DFT results

We ran HSE06+D3(BJ) on an antimony-on-sulfur substitution (site 2 of 4) in TiSn2PtS8 in P-3m1, #164 (sublattice concentration 1/24) and found that its calculated highest occupied to lowest unoccupied eigenvalue gap is 0.000 eV.
We ran LDA on Bi substituting for Te (site 1 of 2) in Cd2Hg2SeTe3 in Pmm2 (1 in 12) and found that its calculated highest occupied to lowest unoccupied eigenvalue gap is 0.000 eV.
When Cd2Sn2AsSb3 in C2 is calculated with PBEsol, the calculated highest occupied to lowest unoccupied eigenvalue gap is 0.000 eV.
We ran r2SCAN on a neutral sodium vacancy in post-perovskite NaZnF3 in Cmcm, #63 (calculated in a cell of 30 atoms) and found that its calculated highest occupied to lowest unoccupied eigenvalue gap is 0.000 eV.
When a zinc-on-silver substitution in Ag2CdGeSe2Te2 in C2, #5 (sublattice concentration 1/8) is calculated with PBEsol+D3(BJ), the calculated highest occupied to lowest unoccupied eigenvalue gap is 0.000 eV.
When Mn substituting for Zn (site 1 of 2) in ZnAs2 in P21/c (1 in 8) is calculated with r2SCAN+rVV10, the calculated highest occupied to lowest unoccupied eigenvalue gap is 0.070 eV.
When La2ZnVO6 in R-3 is calculated with M05-2X, the calculated highest occupied to lowest unoccupied eigenvalue gap is 7.470 eV and the maximum atom-resolved spin moment is 0.932 Bohr magnetons.
When a neutral arsenic vacancy (site 3 of 5) in Ga2Al6As5Sb3 in Cm, #8 (calculated in a cell of 48 atoms) is calculated with TM, the calculated highest occupied to lowest unoccupied eigenvalue gap is 0.000 eV.
We ran HSE06 on Al6C3N2 in R-3m, #166 and found that its calculated highest occupied to lowest unoccupied eigenvalue gap is 0.432 eV.
We ran optB88-vdW on neutral gallium on the iridium site (site 1 of 2) in Sc5Ir4Ga in P4/mmm, #123 (calculated in a cell of 40 atoms) and found that its calculated highest occupied to lowest unoccupied eigenvalue gap is 0.000 eV.
When neutral interstitial lithium in Li2CaGe in Fm-3m, #225 (calculated in a cell of 64 atoms) is calculated with HSE06, the calculated highest occupied to lowest unoccupied eigenvalue gap is 0.000 eV.
When Cu2O3 in Fdd2, #43 is calculated with PBEsol, the calculated highest occupied to lowest unoccupied eigenvalue gap is 0.151 eV.